With r2SCAN meta-GGA, we obtain for oxygen-site carbon complexed with an interstitial lithium atom in monoclinic hafnia [P21/c, monoclinic] (in its lowest form at each charge) (remark: the supercell may bias an open shell's anisotropy; not checked against measurements) a formation energy sensitivity to equibiaxial tensile strain in the (001) plane for the defect with charge 0, ∂E_form/∂ε of -125 meV/% and a strain derivative of the defect formation energy under uniaxial tension along [100], charge state 0 of -74 meV/%.
With r2SCAN+rVV10, we obtain for GaEt3 adsorbed on α-cristobalite SiO2(101) with 4.9 single silanols per nm² (coverage 0.61 per nm², intact) (remark: this method missed its lab check) an adsorption energy, defined as E(adsorbate/surface) − E(surface) − E(free adsorbate) of -1.00 eV.
Calculations on vacancy-mediated titanium diffusion in Mo (molybdenum) [Im-3m, cubic] (on Mo's site, paired with a vacancy of Mo) with RPBE on r2SCAN geometries (remark: the same calculation in r2SCAN missed its lab check on differences between solutes) yield an activation energy of diffusion with equilibrium vacancies of 4.11 eV and a diffusion activation energy at constant vacancy concentration of 1.32 eV.
Calculations on an In atom (bonded to 6 O; 3.13 Å from the defect) at interstitial H (charge -1; as a hydroxyl; nearest metals Ga at 2.5 Å, Zn at 2.5 Å, In at 2.7 Å, Zn at 3.0 Å and In at 3.1 Å) in amorphous InGaZnO4 of low density (5.24 g/cm³) with r2SCAN meta-GGA (remark: such values missed their lab check, which had only other elements; a learned potential made the glass; it may ionize in a larger cell; metals trap two of the electrons, and in HSE06 such forms are almost never as stable as charge +1; includes a lasting rearrangement of the glass; the sign means little, as η is near 1) yield a ¹¹⁵In NMR quadrupolar coupling parameter C_Q of 157 MHz and an asymmetry ηQ of the quadrupole coupling tensor of 0.94.
With optB88-vdW//rev-vdW-DF2, we obtain for atomic F adsorbed on Rh(111) precovered with 11.9 O per nm² (1.01 nm² cell) (remark: the same calculation in rev-vdW-DF2 missed its lab check on clean surfaces) an energy of adsorption (negative = exothermic) of -3.23 eV and an adsorption energy relative to that on the clean surface (positive = destabilized) of 0.51 eV.
Calculations on the homogeneous gas reaction in which Si(CH3)4 and Zn(C2H5)2 swap ligands to yield Si(CH2CH3)(CH3)3 and Zn(C2H5)(CH3) with r2SCAN-D4//ωB97X-D3(BJ) (remark: not checked against measurements) yield a reaction enthalpy ΔHr (298 K) of -7.7 kJ/mol.
Calculations on an isolated Cu adatom at an In-alloyed A-type step edge on Cu(111) (In in alternate edge sites) with transition-state theory on r2SCAN+rVV10 (remark: this method missed its lab check on barriers; the adatom is metastable, as it's lower once it enters or rearranges the surface; the added element's arrangement is assumed) yield a step-down hop rate per path at 25 °C of 180 s⁻¹, a step-down hop rate per path at 100 °C of 23000 s⁻¹, a step-down hop rate per path at 250 °C of 6e+06 s⁻¹ and a step-down hop rate per path at 400 °C of 1.3e+08 s⁻¹.
With rev-vdW-DF2//r2SCAN+rVV10, we obtain for SiCl4 on the Si(100)-(2×1):Cl surface, one Cl on every dimer atom (coverage 0.85 per nm², intact) (remark: not checked against measurements) an adsorption energy, defined as E(adsorbate/surface) − E(surface) − E(free adsorbate) of -0.26 eV.
Calculations on one Sc atom on free-standing monolayer 1T-ZrS2 with one S vacancy in the upper face (where it lands from above, in a periodic sheet of 47 atoms) with HSE06+rVV10 on r2SCAN+rVV10 geometries yield an E_HOMO vs. vacuum level on the side with the atom of -4.70 eV and an absolute LUMO level on the vacuum scale, atom side of -4.37 eV.
With DLPNO-CCSD(T)/CBS//B3LYP-D4 plus ωB97M-V/SMD solvation with no outer waters and a literature proton hydration energy, we obtain for [As(OH)2(H2O)]⁺(aq) = [As(OH)3](aq) + H⁺(aq) (remark: the same calculation in ωB97M-V/SMD missed its lab check; the method's mean absolute error on like measurements is 4.4 log units) a pK_a at 25 °C of -9.0.
With LAK on r2SCAN geometries, we obtain for a Zn atom (bonded to 4 O at 1.88 to 2.07 Å) in amorphous InGaZnO_x (In/Ga/Zn molar ratio 1/1/2) (defect-free, quenched sample 3) (remark: such values missed their lab check; a learned potential made the glass) a nuclear quadrupole coupling constant C_Q of ⁶⁷Zn of -26.1 MHz.
Calculations on the reaction CH3CH2CHC* → CH3CHCHC* + H* on Si-terminated C54-TiSi2(111) with rev-vdW-DF2 (remark: this method missed its lab check) yield an energy barrier for the surface reaction from the adsorbed initial state of 1.06 eV.
With rev-vdW-DF2, we obtain for the band of the O-H stretch of hydrogen-bonded OH bonded to two Al (one mode per cell) at the reacting site before the step O-H* + SiMe3(NMe2) → O-SiMe3* + HNMe2 on surface-hydroxylated α-Al2O3(0001) with bridge-bonded OH at an areal density of 15.3 nm⁻² (1.4 nm² cell) an average length of the stretching bonds of 0.986 angstrom.
Calculations on the initial uptake of RuO4 after the inhibitor butyl(dimethylamino)dimethylsilane (100 Pa; a layer with a one-molecule gap in each cell wherever it stays, which leaves SiOCH with none) on bare Ru(0001) against SiOCH (modelled by methylated amorphous SiO2 with 2.8 Si-CH3 and 1.4 OH per nm²) (precursor at 10 Pa) with transition-state theory on rev-vdW-DF2//r2SCAN+rVV10 (no better than guessing on published processes) (remark: this method missed its lab check on sticking probabilities; first steps on ideal surfaces, not a film's selectivity; one patch of a glass that a learned potential made; the slab may have a lower form; this approach missed its lab check on selectivity; uptake on Ru(0001) may be too high; uptake on SiOCH may be too low) yield a log10 of the uptake rate ratio of Ru(0001) to SiOCH at 150 °C of 13.8, a log10 of the uptake rate ratio of Ru(0001) to SiOCH at 250 °C of 11.9 and a log10 of the uptake rate ratio of Ru(0001) to SiOCH at 350 °C of 10.6.
Calculations on Si-substituted anatase TiO2 (3 Si on Ti sites per 8 formula units) (one quasi-random cell, stress-free, space group P2, the ideal anatase cell's axes a ≤ b) with DFT (PBEsol) (remark: not checked against measurements) yield a cell parameter a of 3.673 angstrom, a unit-cell edge length b of 3.673 angstrom, a unit-cell edge length c of 9.140 angstrom, a unit-cell volume per formula unit (V/Z) of 30.83 Å³ and a maximum absolute deviation of the lattice angles α, β, γ from 90° of 0.2 °.
With r2SCAN meta-GGA, we obtain for CdI2-type hafnium ditelluride (r2SCAN structure) (remark: without dispersion, so weakly bound layers or chains may lie too far apart; its Fermi surface is small, so slight doping could change this greatly; it has a gap, or nearly one, in some functional, so may be no metal; the lattice has imaginary phonons at 295 K in one or more functionals) a Fermi velocity averaged over the Fermi surface of 3.23 ×10⁵ m/s.